{"formula": "surface-hydroxylated m-ZrO₂(001) (7.5 OH_br/nm²)", "case": "surface Zr atom (bonded to 6 O, and to O of the adsorbate; 1.1 Å below the adsorbate-free surface's top heavy atom) beside the adsorbed product of the step O-Hf(NEtMe)3* + H2O → O-Hf(NEtMe)2(OH)* + HNEtMe (earlier: Hf(NEtMe)4 binds at O-H and loses NEtMe as HNEtMe), coverage = 0.93/nm2", "xc": "r2SCAN+rVV10", "remark": "the product may have lower forms", "shortest Zr-O bond distance [Å]": 2.02, "longest Zr–O bond [Å]": 2.32, "length of the Zr-O bond to the adsorbed species [Å]": 2.30}